We ran r2SCAN + defect scattering theory on off-center substitutional Si at the La site in lanthanum disilicide [No. 141] (remark: not checked against measurements) and found that its average residual resistivity per at.% over crystal directions, dilute limit is 15.1 μΩ cm per at.%, its a-axis residual resistivity per atomic percent in the dilute limit is 14.6 μΩ cm per at.% and its out-of-plane (c-axis) residual resistivity per at.%, dilute limit is 16.1 μΩ cm per at.%. We ran rev-vdW-DF2 on an ordered monolayer of the alkyne C14H26 (R-C≡CH → RCC* + ½ H2, R = dodecyl) on bare Cu(111) surface (1-molecule cell, 3.64 molecules/nm²) (remark: this kind of calculation missed its lab check) and found that its SAM thickness (uncoated surface's top atom to molecules' top atom, H atoms excluded) is 11.5 angstrom. When a surface W atom (bonded to 10 W, and to F of the adsorbate; level with the adsorbate-free surface's top heavy atom; one of 4 alike) beside reacted NF3 (split into N (on W) and 3 × F (on W)) on clean W(110) surface (surface coverage 0.88 nm⁻²) is calculated with RPBE ΔSCF on r2SCAN+rVV10 geometries (remark: its lab check passed, but had no case like this; other products may be lower), the W 4f7/2 binding energy (referenced to the Fermi level, calibrated to one measured line) is 31.38 eV and the W 4f7/2 core-level shift with respect to the substrate line is -0.01 eV. When the gas-phase reaction Ru(MeCp)(dmpd) + H2 → Ru(dmpd)H + MeCpH (dmpd: 2,4-dimethylpentadienyl) is calculated with CCSD(T)//PBE0-D3(BJ) (remark: not checked against measurements), the ΔrH(298 K) is 312.0 kJ mol⁻¹. We ran BEEF-vdW on rev-vdW-DF2 geometries on an ordered monolayer of the aminosilane C14H16F17NSi (O-H* + R-SiMe2(NMe2) → O-SiMe2R* + HNMe2, R = 1H,1H,2H,2H-perfluorodecyl) on α-quartz SiO2(0001) surface with a geminal silanol density of 9.7 nm⁻² (2-molecule cell, 1.95 molecules/nm²) (remark: this kind of calculation missed its lab check; such changes were mostly too negative) and found that its work function change upon coating (vacuum level shift, no band bending) is -0.21 eV. We ran harmonic transition-state theory on r2SCAN+rVV10//rev-vdW-DF2 on the elementary step cyclo[CCHCHCHCHCH]* + O* -> cyclo[CCCHCHCHCH]* + OH* on the Ru(10-11) surface (remark: the same calculation in rev-vdW-DF2 missed its lab check on barriers) and found that its 200 °C forward rate constant per site at unit coverages, log10(k/s⁻¹) is -2.6, its 300 °C forward rate constant per site at unit coverages, log10(k/s⁻¹) is 0.2, its 400 °C forward rate constant per site at unit coverages, log10(k/s⁻¹) is 2.2 and its log10 of the reverse rate coefficient in s⁻¹ per surface site at 300 °C, for unit coverages of the reacting species is 2.8. When a Ga dangling bond with two As and one O back-bond near the Al2O3/cation-terminated In0.5Ga0.5As(001) interface (0.5 Å into the In0.5Ga0.5As from interface 2, the lower cation-terminated (001) face of In0.5Ga0.5As against Al2O3, total charge 0, reaction: Ga-H → H in one of that atom's back bonds) is calculated with HISS + transition-state theory with a kT/h prefactor (remark: one path at one site in one model; the bonds that change differ from those named; not checked against measurements), the lg(kf/s⁻¹), ZPE-corrected, at 125 °C is -8.8, the lg(kf/s⁻¹), ZPE-corrected, at 400 °C is 0.3, the log10 of the ZPE-corrected reverse rate constant in s⁻¹ at 125 °C is 2.1 and the log10 of the ZPE-corrected reverse rate constant in s⁻¹ at 400 °C is 6.7. We ran LAK ΔSCF on r2SCAN geometries on a metal with a share of the trapped electrons at an O vacancy holding one H (charge -1; with two electrons trapped on metals) in low-density a-InGaZnO4 model with ρ = 4.75 g·cm⁻³ (remark: not checked against measurements; a learned potential made the glass; some sites may ionize in a larger cell; most sites are probably less stable than at charge +1) and found that its 1σ spread of the Zn 2p core-level binding-energy shift over 4 sites where that atom is Zn is 0.54 eV. We ran r2SCAN+rVV10//rev-vdW-DF2 on the surface reaction CCHCHC(ads) → CHCHC(ads) + C(ads) on aluminum-terminated γ-TiAl(110) (remark: not checked against measurements; the slab's lower magnetic state isn't used) and found that its ΔE of reaction with adsorbates at infinite separation is 0.39 eV. When NO/wz-ZnO(10-10), hydroxylated (terminal OH: 3.0 nm⁻², bridging OH: 3.0 nm⁻², H2O: 3.0 nm⁻²) (non-dissociative adsorption, θ = 0.75 nm⁻²) is calculated with ωB97M-V//r2SCAN+rVV10 (remark: not checked against measurements), the E_slab+ads − E_slab − E_ads,free is -0.19 eV. We ran transition-state theory on rev-vdW-DF2//r2SCAN+rVV10 on the etch step (*Ge)(*Si)SiF2 + HF(g) → (*Si)SiF3 + *GeH (HF breaking the Si-Ge back bond; once the site has reacted with 1 F2; Ge in place of one of the site's Si neighbours) on Si(100)-(2×1) slab fully F-capped at the dimers, one F per dimer atom (cell area 1.18 nm²) (remark: r2SCAN+rVV10 missed its lab check on barriers) and found that its log10(rate/s⁻¹) per free site, from the gas at 1 Torr and 25 °C is -13.4, its log10(rate/s⁻¹) per free site, from the gas at 1 Torr and 250 °C is -6.5, its log10(rate/s⁻¹) per free site, from the gas at 1 Torr and 600 °C is -2.8, its log10 k_ads→TS (s⁻¹) at 25 °C, adsorbed state as reactant is -7.9 and its log10 k_ads→TS (s⁻¹) at 250 °C, adsorbed state as reactant is 0.7. When AlN (wurtzite), Zn content 25% and Si content 25% of cation sites (fully relaxed, one Al24Zn12Si12N48 SQS, uniform switching through the layered hexagonal (P6_3/mmc) structure) is calculated with HSE06 on r2SCAN+rVV10 geometries (remark: not checked against measurements), the energy barrier for polarization reversal is 388.2 meV per formula unit. When O at a subsurface interstitial site of the Al/Rh-terminated RhAl(110) surface (weakest-bound O at 10.6 atoms/nm² (8/cell), most stable subsurface site at depth ≤ 2.15 Å, others still adsorbed) is calculated with rev-vdW-DF2 (remark: the layer reconstructs the surface, and other reconstructions may be lower; a whole plane shifted sideways, so it may depend on the slab's size; metastable, as a structure with another adatom moved lies lower), the largest O-induced displacement of a host atom (all O atoms in the cell combined) is 1.59 angstrom and the O-induced host strain energy (supercell total for all O atoms) is 8.01 eV. We ran r2SCAN with HSE06 band edges on an In-on-Y substitution in bixbyite yttrium oxide (Wyckoff site 8a, coordination number 6 with O ligands, mean distance 2.28 Å, optimal growth conditions for this dopant, elemental-referenced chemical potentials -2.98 eV (In) and -8.04 eV (Y)) (remark: not checked against measurements) and found that its formation energy at the VBM for charge state 0 is 0.29 eV, its formation energy at the VBM for charge state -1 is 5.46 eV, its formation energy at the VBM for charge state -2 is 9.91 eV and its formation energy for EF in the middle of the band gap is 0.29 eV. When β-Si3N4(0001) with 6.0 Si-H and 6.0 NH per nm² and adsorbed NH3 (non-dissociative adsorption, θ = 0.67 nm⁻²) is calculated with ωB97M-V//r2SCAN+rVV10 (remark: not checked against measurements), the E_slab+ads − E_slab − E_ads,free is -0.36 eV. We ran PBE0-D3(BJ) on r2SCAN+rVV10 geometries on one N2 molecule in hydrogenated amorphous carbon (a-C:H) with 36% H (modelled as C96H54) (at one cell's lowest site, centred 2.86 Å from the nearest atom of the undisturbed glass, closest contact N to H 2.62 Å) (remark: not checked against measurements; the glass is a bond-switching model; for the intact gas, which may also react with the glass) and found that its dissolution energy (referenced to the free gas, negative if favorable) is -0.32 eV.